Calculated properties

| Crystal | Space group | Functional | Density of electronic states g(E) within roughly 0.4 eV on either side of the Fermi level [states/eV per atom] | G_VRH [GPa] | VRH-averaged elastic modulus E [GPa] | Elastic stiffness constant C11 [GPa] | Elastic stiffness constant C12 [GPa] | Elastic stiffness constant C44 [GPa] |
|---|---|---|---|---|---|---|---|---|
| BaMnAl3 | Pm-3m, No. 221 | PBEsol | 0.426 | 50.57 | 123.3 | 196.4 | 11.48 | 32.96 |